With PBEsol+DMFT, we obtain for Mn₃GeSn₂ (space group P6/mmm) a largest lasting moment of a d shell in the paramagnet of 2.454 μB and a largest instantaneous moment of a d shell of 2.931 μB.
With PBEsol+DMFT, we obtain for the BaCoO₂(101̄0) surface (space group P3₁21) (16.4-Å-thick slab) a largest lasting moment of a d shell in the paramagnet of 2.850 μB and a largest instantaneous moment of a d shell of 2.881 μB.
Calculations on TiTaNb (space group I4mm) with PBEsol+DMFT yield a largest lasting moment of a d shell in the paramagnet of 0.263 μB, a largest instantaneous moment of a d shell of 1.753 μB and a mass enhancement of the quasiparticles of 1.131.
With PBEsol+DMFT, we obtain for a neutral H vacancy (4-fold site) in BaCa₂Ti₂H₁₄ (space group I4/mmm) (periodic cell with 38 atoms) a largest lasting moment of a d shell in the paramagnet of 0.460 μB and a largest instantaneous moment of a d shell of 1.593 μB.
Calculations on the ScRu₃Sn₂(101̄0) surface (space group P3̄m1) (3.9-Å-thick slab) with PBEsol+DMFT yield a largest lasting moment of a d shell in the paramagnet of 0.403 μB, a largest instantaneous moment of a d shell of 1.607 μB and a mass enhancement of the quasiparticles of 1.323.
Calculations on Ba3ScNb2O9 (space group P-3m1) with PBEsol+DMFT yield a largest lasting moment of a d shell in the paramagnet of 0.190 μB and a largest instantaneous moment of a d shell of 1.408 μB.
Calculations on a neutral F interstitial defect in CuInAl₄O₈ (space group F4̄3m) (periodic cell with 28 atoms) with PBEsol+DMFT yield a largest lasting moment of a d shell in the paramagnet of 0.949 μB and a largest instantaneous moment of a d shell of 0.983 μB.
With PBEsol+DMFT, we obtain for the RuFeIrSi(110) surface (space group F4̄3m) (6.2-Å-thick slab) a largest lasting moment of a d shell in the paramagnet of 2.809 μB and a largest instantaneous moment of a d shell of 2.967 μB.
Calculations on Ir on the Pt site in L12 CrPt₃ (1 of 24 replaced) with PBEsol+DMFT yield a largest lasting moment of a d shell in the paramagnet of 3.515 μB and a largest instantaneous moment of a d shell of 3.762 μB.
Calculations on Pt5Ni4 (space group I4/mmm) with PBEsol+DMFT yield a largest lasting moment of a d shell in the paramagnet of 0.357 μB, a largest instantaneous moment of a d shell of 1.067 μB and a mass enhancement of the quasiparticles of 1.652.
With PBEsol+DMFT, we obtain for In substituting for Mg in Rb2MgMnF6 (space group Fm-3m) (1 in 4) a largest lasting moment of a d shell in the paramagnet of 4.925 μB and a largest instantaneous moment of a d shell of 4.932 μB.
With PBEsol+DMFT, we obtain for Co on the Fe site in CaFeGaO₄ (space group Cmcm) (1 of 6 replaced) a largest lasting moment of a d shell in the paramagnet of 4.688 μB and a largest instantaneous moment of a d shell of 4.717 μB.
Calculations on Ni₅Cu₄ (space group I4/mmm) with PBEsol+DMFT yield a largest lasting moment of a d shell in the paramagnet of 0.277 μB, a largest instantaneous moment of a d shell of 1.010 μB and a mass enhancement of the quasiparticles of 2.057.
With PBEsol+DMFT, we obtain for Ti₃CrN₄ (space group Pmmm) a largest lasting moment of a d shell in the paramagnet of 2.138 μB and a largest instantaneous moment of a d shell of 2.592 μB.
With PBEsol+DMFT, we obtain for FeCo₄Al₃ (space group P4/mmm) a largest lasting moment of a d shell in the paramagnet of 2.514 μB and a largest instantaneous moment of a d shell of 2.741 μB.
With PBEsol+DMFT, we obtain for a sheet of VPtS4 (space group C2/m) (2 layers) a largest lasting moment of a d shell in the paramagnet of 0.734 μB, a largest instantaneous moment of a d shell of 1.891 μB and a mass enhancement of the quasiparticles of 1.669.
With PBEsol+DMFT, we obtain for Mn₂IrRhCo₂Al₂ (space group P4̄m2) a largest lasting moment of a d shell in the paramagnet of 3.491 μB and a largest instantaneous moment of a d shell of 3.670 μB.
With PBEsol+DMFT, we obtain for Nb on the Bi site in GeBi₂Te₄ (space group R3̄m) (1 of 8 replaced) a largest lasting moment of a d shell in the paramagnet of 1.912 μB and a largest instantaneous moment of a d shell of 2.401 μB.
Calculations on Ga on the Si site in Cu₂MnSiS₄ (space group I4̄2m) (1 of 5 replaced) with PBEsol+DMFT yield a largest lasting moment of a d shell in the paramagnet of 4.771 μB and a largest instantaneous moment of a d shell of 4.796 μB.
Calculations on ε-FeSi (space group P213) with PBEsol+DMFT yield a largest lasting moment of a d shell in the paramagnet of 0.272 μB and a largest instantaneous moment of a d shell of 1.602 μB.
Calculations on HfTa₂TiO₈ (space group Cm) with PBEsol+DMFT yield a largest lasting moment of a d shell in the paramagnet of 0.344 μB and a largest instantaneous moment of a d shell of 1.256 μB.
With PBEsol+DMFT, we obtain for the Hf₅MnFe₄(110) surface (space group P4/mmm) (6.6-Å-thick slab) a largest lasting moment of a d shell in the paramagnet of 2.890 μB and a largest instantaneous moment of a d shell of 3.193 μB.
Calculations on NiAuTe₄ (space group P2/m) with PBEsol+DMFT yield a largest lasting moment of a d shell in the paramagnet of 0.156 μB and a largest instantaneous moment of a d shell of 1.029 μB.
With PBEsol+DMFT, we obtain for RbTlLiMnH6 (space group P3m1) a largest lasting moment of a d shell in the paramagnet of 2.232 μB and a largest instantaneous moment of a d shell of 2.530 μB.
Calculations on the Ni₂PtF₈(100) surface (space group C2/m) (9.2-Å-thick slab) with PBEsol+DMFT (remark: not the ground state) yield a largest lasting moment of a d shell in the paramagnet of 1.935 μB and a largest instantaneous moment of a d shell of 1.952 μB.
Calculations on HfTiS₂ (space group Imm2) with PBEsol+DMFT yield a largest lasting moment of a d shell in the paramagnet of 0.084 μB, a largest instantaneous moment of a d shell of 1.576 μB and a mass enhancement of the quasiparticles of 1.139.
Calculations on Heusler TaCo₂Al with PBEsol+DMFT yield a largest lasting moment of a d shell in the paramagnet of 0.498 μB and a largest instantaneous moment of a d shell of 1.457 μB.
With PBEsol+DMFT, we obtain for Te on the In site in InNbO₄ (space group P2/c) (1 of 4 replaced) a largest lasting moment of a d shell in the paramagnet of 0.351 μB and a largest instantaneous moment of a d shell of 1.389 μB.
With PBEsol+DMFT, we obtain for a neutral Ni vacancy in NiSiP₂ (space group P4̄m2) (periodic cell with 32 atoms) a largest lasting moment of a d shell in the paramagnet of 0.098 μB and a largest instantaneous moment of a d shell of 1.026 μB.
Calculations on Hf₂Nb₂CN₃ (space group P4/mmm) with PBEsol+DMFT yield a largest lasting moment of a d shell in the paramagnet of 0.133 μB and a largest instantaneous moment of a d shell of 1.628 μB.
With PBEsol+DMFT, we obtain for Fe on the Zn site (site 3 of 4) in MgZn₂O₃ (space group Amm2) (1 of 8 replaced) a largest lasting moment of a d shell in the paramagnet of 3.843 μB and a largest instantaneous moment of a d shell of 3.863 μB.
With PBEsol+DMFT, we obtain for a neutral Ni vacancy in Co2NiCuAl4 (space group P4/mmm) (32-atom cell) a largest lasting moment of a d shell in the paramagnet of 0.329 μB and a largest instantaneous moment of a d shell of 1.353 μB.